DFT results

Compound; System; Theory; Remark; Contact hyperfine parameter for O-17 [MHz]; Smallest-magnitude principal component of the oxygen-17 hyperfine interaction [MHz]; Principal ¹⁷O hyperfine coupling constant of intermediate magnitude [MHz]; ¹⁷O HFC tensor principal value of greatest magnitude [MHz]
amorphous phase of In-Ga-Zn-O with 1:4:1 cation stoichiometry; "O atom (neighbours Ga at 1.83 Å (which has 4 O), Ga at 1.84 Å (3 O), In at 2.15 Å (5 O); 2.96 Å from the defect) at an O vacancy holding one H (charge 0; as H on metal; the missing O was bonded to 1 In and 2 Ga; nearest metals Ga at 1.7 Å, Ga at 1.9 Å, In at 2.4 Å, Ga at 3.4 Å and Zn at 3.5 Å)"; r²SCAN; "not checked against measurements; a learned potential made the glass; it may ionize in a larger cell; this form is never the stable one in HSE06"; -68.0; -59.2; -59.9; -84.8